Calculated properties

r²SCAN predicts that tetragonal EuSb2O4Cl (space group P4/mmm) has a valence-band separation Ev1 − Ev2 within the VBM spin channel of 0.00 eV.

r2SCAN+U predicts that monoclinic CaFe2Si4O12 (space group C2) has a valence-band separation Ev1 − Ev2 within the VBM spin channel of 0.01 eV.

r2SCAN+U predicts that monoclinic BaFe(PO4)F2 (space group P21/c) has a valence-band separation Ev1 − Ev2 within the VBM spin channel of 0.00 eV.

r2SCAN+U predicts that monoclinic Li2MnSiO4(CO3) (space group P21/m) has a valence-band separation Ev1 − Ev2 within the VBM spin channel of 0.13 eV.

r2SCAN+U gives triclinic Li3Cr2TiO6 (space group P-1) a valence-band separation Ev1 − Ev2 within the VBM spin channel of 1.71 eV.

r²SCAN gives KNaAmTaO5 (space group P4/nmm) a valence-band separation Ev1 − Ev2 within the VBM spin channel of 0.00 eV.

r2SCAN+rVV10 predicts that GdI3 (space group R-3) has a valence-band separation Ev1 − Ev2 within the VBM spin channel of 0.04 eV.

r²SCAN gives monoclinic Sc3US6 (space group P21/m) a valence-band separation Ev1 − Ev2 within the VBM spin channel of 0.00 eV.